{"formula": "Al₁₀MoNb", "sg": "#148", "case": "substitutional zinc on the aluminum site (Zn(Al)) (next to 9 Al and 3 Nb), 2.5% Zn", "xc": "r2SCAN", "electronic DOS in a window of about ±0.4 eV centered on the Fermi energy [states/eV per atom]": 0.241}
{"formula": "CoSnO3", "sg": "R-3", "xc": "LDA", "electronic DOS in a window of about ±0.4 eV centered on the Fermi energy [states/eV per atom]": 0.655, "spin polarization ratio near the Fermi energy [%]": -98.31, "largest local spin magnetic moment μ_spin [μB]": 2.552}
{"formula": "MoTaTe₄", "sg": "#187", "case": "neutral vacant tellurium site (Va(Te)) (next to 3 Mo), 24-atom cell", "xc": "PBE", "electronic DOS in a window of about ±0.4 eV centered on the Fermi energy [states/eV per atom]": 0.555}
{"formula": "Mn", "sg": "Fm-3m", "xc": "SCAN", "electronic DOS in a window of about ±0.4 eV centered on the Fermi energy [states/eV per atom]": 1.276}
{"formula": "Nb₄Ta₂C₃", "sg": "#8", "case": "neutral vacant tantalum site (Va(Ta)) (site 2 of 2), 27-atom cell", "xc": "r2SCAN", "electronic DOS in a window of about ±0.4 eV centered on the Fermi energy [states/eV per atom]": 0.425}
{"formula": "Al₅Cu₃", "sg": "#6", "case": "substitutional silver on the copper site (Ag(Cu)) (next to 9 Al and 3 Cu), 8.33% Ag", "xc": "PBEsol", "electronic DOS in a window of about ±0.4 eV centered on the Fermi energy [states/eV per atom]": 0.324}
{"formula": "NbW3S4Se4", "sg": "Pm", "case": "neutral S-on-W antisite (site 1 of 3), 24-atom cell", "xc": "LDA", "electronic DOS in a window of about ±0.4 eV centered on the Fermi energy [states/eV per atom]": 0.388}
{"formula": "TiCr3Al2C2", "sg": "P3m1", "case": "Nb substituting for Cr (site 3 of 3), 16.7% Nb", "xc": "AM05", "electronic DOS in a window of about ±0.4 eV centered on the Fermi energy [states/eV per atom]": 0.680}
{"formula": "CuAu", "sg": "#187", "xc": "WC", "remark": "doubtful", "electronic DOS in a window of about ±0.4 eV centered on the Fermi energy [states/eV per atom]": 0.262}
{"formula": "HfZrAl", "sg": "Ima2", "case": "W substituting for Zr, 12.5% W", "xc": "PBE", "electronic DOS in a window of about ±0.4 eV centered on the Fermi energy [states/eV per atom]": 0.908}
{"formula": "C15 Bi₂Cs", "case": "substitutional tin on the bismuth site (Sn(Bi)), 1 in 16", "xc": "rev-vdW-DF2", "remark": "doubtful", "electronic DOS in a window of about ±0.4 eV centered on the Fermi energy [states/eV per atom]": 0.369}
{"formula": "ordered Mg₀.₅Zn₀.₅Ag₃", "sg": "#123", "case": "neutral zinc-on-magnesium antisite (Zn(Mg)), 32-atom cell", "xc": "LDA", "electronic DOS in a window of about ±0.4 eV centered on the Fermi energy [states/eV per atom]": 0.283}
{"formula": "Al₆TiPt₂", "sg": "#12", "case": "substitutional cadmium on the aluminum site (Cd(Al)) (4-fold site), 1 in 24", "xc": "r2SCAN", "electronic DOS in a window of about ±0.4 eV centered on the Fermi energy [states/eV per atom]": 0.547}
{"formula": "Pt₂TiS₂Se₄", "sg": "#156", "xc": "GFN1-xTB (tight binding)", "electronic DOS in a window of about ±0.4 eV centered on the Fermi energy [states/eV per atom]": 0.840}
{"formula": "NbTi₄Zr₃N₈", "sg": "#6", "xc": "PBEsol", "electronic DOS in a window of about ±0.4 eV centered on the Fermi energy [states/eV per atom]": 0.397}
{"formula": "NbVC", "sg": "P3m1", "xc": "PBEsol", "electronic DOS in a window of about ±0.4 eV centered on the Fermi energy [states/eV per atom]": 0.620}
{"formula": "MnB₂", "sg": "#191", "case": "neutral carbon at an interstitial site (Cᵢ), 24-atom cell", "xc": "LDA", "remark": "not the ground state", "electronic DOS in a window of about ±0.4 eV centered on the Fermi energy [states/eV per atom]": 0.486, "spin polarization ratio near the Fermi energy [%]": -1.74, "total spin magnetic moment of the cell [μB]": 11.45, "largest local spin magnetic moment μ_spin [μB]": 1.795}
{"formula": "ordered Hf₀.₄Zr₀.₂Ti₀.₄N", "sg": "#12", "case": "neutral hafnium-on-titanium antisite (Hf(Ti)), 30-atom cell", "xc": "r2SCAN", "electronic DOS in a window of about ±0.4 eV centered on the Fermi energy [states/eV per atom]": 0.364}
{"formula": "Ag₅Li₃", "sg": "#156", "case": "substitutional zinc on the silver site (Zn(Ag)) (site 4 of 5), 20% Zn", "xc": "PW91", "electronic DOS in a window of about ±0.4 eV centered on the Fermi energy [states/eV per atom]": 0.322}
{"formula": "WNbS₂Se₂", "sg": "#156", "case": "substitutional iron on the niobium site (Fe(Nb)), 1 in 4", "xc": "GFN1-xTB (tight binding)", "electronic DOS in a window of about ±0.4 eV centered on the Fermi energy [states/eV per atom]": 0.338}
{"formula": "VTaBe₂B₂", "sg": "#187", "xc": "PBE", "electronic DOS in a window of about ±0.4 eV centered on the Fermi energy [states/eV per atom]": 0.162}
{"formula": "Nb", "sg": "#229", "xc": "WC", "electronic DOS in a window of about ±0.4 eV centered on the Fermi energy [states/eV per atom]": 1.399}
{"formula": "TaTiSi₄", "sg": "#11", "xc": "PBE", "electronic DOS in a window of about ±0.4 eV centered on the Fermi energy [states/eV per atom]": 0.417}
{"formula": "Hf₃WSe₈", "sg": "#25", "case": "substitutional sulfur on the selenium site (S(Se)) (site 2 of 4), 1 in 16", "xc": "PBE+D3(BJ)", "electronic DOS in a window of about ±0.4 eV centered on the Fermi energy [states/eV per atom]": 0.418}